When Ba4Pd4TeSe3 (Imm2) is calculated with GAM, the energy of mixing from BaPdTe and BaPdSe in the P63/mmc structure is 4.931 meV/atom.